| crystal | space group | functional | formation energy from the elements [eV per atom] |
|---|---|---|---|
| CdZn2SeTe2 | #119 | HSE06 | -0.66 |